compound & space group & system & functional & result \\
\hline
ordered Ac$_2$Se$_{0.5}$S$_{1.5}$Te & Cm & - & DFT (PBEsol) & bulk modulus K 52 GPa \\
RbAgO2 & C2/c & - & DFT (PBEsol) & ΔH$_f$ -0.71 eV/atom \\
HgB$_2$C$_8$N$_8$ & P$\bar{3}$m1 & -3% (0001) biaxial strain & PET-MAD-S 1.6+D3(BJ) (machine-learned potential) & strain energy 2.790 meV atom⁻¹; avg. in-plane stress (+ = tension) -0.890 GPa \\
cesium neodymium sulfide (CsNdS$_2$) & P6$_3$/mmc & - & Hartree-Fock & atomic volume 34.7 Å³ per atom \\
dipotassium ditelluride & Pbam & -1.6% (001) biaxial strain & r2SCAN meta-GGA & lowest optical phonon frequency at Γ (imaginary shown as negative) 27.52 cm^-1 \\
WPtAu & I4mm & - & r2SCAN+rVV10 & atomic volume 15.8 Å³ per atom \\
ordered Mg$_{0.25}$Hg$_{0.25}$Zn$_{0.25}$Cd$_{0.25}$Te & Cm & -1% (010) biaxial strain & DFT (PBEsol) & lowest optical phonon frequency at Γ (imaginary shown as negative) 23.25 cm^-1 \\
Y-Pt compound YPt & P6$_3$/mmc & - & MACE-MPA-0 (machine-learned potential) & lowest optical phonon frequency at Γ (imaginary shown as negative) 86.85 cm^-1 \\